Computed values

harmonic transition-state theory on rev-vdW-DF2 predicts that the decomposition of the NiN adsorbate to Ni and N adatoms on aluminum-terminated NiAl(100) (remark: this method missed its lab check on barriers) has a log10 of the rate constant of the forward reaction in s⁻¹ at 200 °C of 11.1, a log10 of the rate constant of the forward reaction in s⁻¹ at 300 °C of 11.4, a log10 of the rate constant of the forward reaction in s⁻¹ at 400 °C of 11.6 and a log10 of the reverse rate coefficient in s⁻¹ per surface site at 300 °C, for unit coverages of the reacting species of 2.6.
harmonic transition-state theory on optB88-vdW//rev-vdW-DF2 predicts that the reaction Ni(tmeda)(CH3)Cl* + H* → Ni(tmeda)Cl* + CH4* on Al-terminated Ni2Al3(10-11) (tmeda: tetramethylethylenediamine) (remark: the same calculation in rev-vdW-DF2 missed its lab check on barriers; a bond is so stretched that an adsorbate may be little more than its pieces; the barrier may be far too high, as the path may not begin at the reactant's lowest pose; only an estimate, as no saddle converged; further bonds break past the saddle) has a common logarithm of the rate constant of the forward reaction in s⁻¹ per site, at 200 °C and unit coverages of -14.6, a common logarithm of the rate constant of the forward reaction in s⁻¹ per site, at 300 °C and unit coverages of -9.6 and a common logarithm of the rate constant of the forward reaction in s⁻¹ per site, at 400 °C and unit coverages of -6.1.
harmonic transition-state theory on optB88-vdW//rev-vdW-DF2 predicts that the reaction Ni(EtCp)2* + H* → Ni(EtCp)* + EtCpH* on Ni/Si-terminated NiSi(010) (axes b < a < c) (EtCpH: 1-ethylcyclopentadiene) (remark: the same calculation in rev-vdW-DF2 missed its lab check on barriers; the path may rise further; only an estimate, as no saddle converged) has a common logarithm of the rate constant of the forward reaction in s⁻¹ per site, at 200 °C and unit coverages of 0.3, a common logarithm of the rate constant of the forward reaction in s⁻¹ per site, at 300 °C and unit coverages of 2.7, a common logarithm of the rate constant of the forward reaction in s⁻¹ per site, at 400 °C and unit coverages of 4.4 and a log10 of the reverse rate coefficient in s⁻¹ per surface site at 300 °C, for unit coverages of the reacting species of -15.8.
harmonic transition-state theory on optB88-vdW//rev-vdW-DF2 predicts that the dissociation step *Rh(CH2CHCH2)(CO)2 → *Rh(CH2CHCH2)(CO) + *CO on H/Rh(111) with 9.9 H atoms per nm² already on the surface (in-plane cell area 1.01 nm²) (remark: the same calculation in rev-vdW-DF2 missed its lab check on clean surfaces' barriers; may be too fast, as any rise to the separated fragments isn't counted) has a log10 of the rate constant of the forward reaction in s⁻¹ at 200 °C of 10.3, a log10 of the rate constant of the forward reaction in s⁻¹ at 300 °C of 10.7, a log10 of the rate constant of the forward reaction in s⁻¹ at 400 °C of 10.9 and a log10 of the probability of reaction per impinging gas molecule at 300 °C, provided the layer does not block it of 0.0.
harmonic transition-state theory on rev-vdW-DF2 predicts that the reaction Co(tmeda)* + O* → Co(CH3N(CH3)CH2CHN(CH3)CH3)* + OH* on Co(0001) (tmeda: tetramethylethylenediamine) (remark: this method missed its lab check on barriers) has a common logarithm of the rate constant of the forward reaction in s⁻¹ per site, at 200 °C and unit coverages of -4.5, a common logarithm of the rate constant of the forward reaction in s⁻¹ per site, at 300 °C and unit coverages of -1.5, a common logarithm of the rate constant of the forward reaction in s⁻¹ per site, at 400 °C and unit coverages of 0.7 and a log10 of the reverse rate coefficient in s⁻¹ per surface site at 300 °C, for unit coverages of the reacting species of 4.7.
harmonic transition-state theory on RPBE//rev-vdW-DF2 predicts that the reaction H2* → 2 H* on Si-terminated MnP-type RhSi(011) (axes b < a < c) precovered with 8.8 Cl per nm² (in-plane cell area 1.58 nm²) (remark: the reactant is unbound in this method, so this means little) has a log10 of the rate constant of the forward reaction in s⁻¹ at 200 °C of 12.6, a log10 of the rate constant of the forward reaction in s⁻¹ at 300 °C of 12.6 and a log10 of the rate constant of the forward reaction in s⁻¹ at 400 °C of 12.7.
harmonic transition-state theory on optB88-vdW//rev-vdW-DF2 gives Al(CH3)Cl2* → AlCl2* + CH3* on D0₂₃ ZrAl3(110) (Al-terminated) (remark: the same calculation in rev-vdW-DF2 missed its lab check on barriers) a log10 of the rate constant of the forward reaction in s⁻¹ at 200 °C of 8.7, a log10 of the rate constant of the forward reaction in s⁻¹ at 300 °C of 9.3, a log10 of the rate constant of the forward reaction in s⁻¹ at 400 °C of 9.7, a log10 of the reverse rate coefficient in s⁻¹ per surface site at 300 °C, for unit coverages of the reacting species of 11.6 and a log₁₀ of the surface reaction probability per collision from the gas phase at 300 °C of 0.0.
harmonic transition-state theory on rev-vdW-DF2 predicts that the reaction Cu(hfac)(vtms)* → Cu(vtms)* + hfac* on Al-terminated θ-CuAl2(001) precovered with 13.7 H per nm² (1.83 nm² cell, hfac: hexafluoroacetylacetonate, vtms: vinyltrimethylsilane, SiC5H12) (remark: this method missed its lab check on clean surfaces' barriers; the surface itself rearranges; the layer rearranges into a higher form than its reference, and a lower one may exist; it may split as it lands; may include a further rebuilding of the surface; may be too fast, as any rise to the separated fragments isn't counted) has a log10 of the rate constant of the forward reaction in s⁻¹ at 200 °C of 12.3, a log10 of the rate constant of the forward reaction in s⁻¹ at 300 °C of 12.3 and a log10 of the rate constant of the forward reaction in s⁻¹ at 400 °C of 12.4.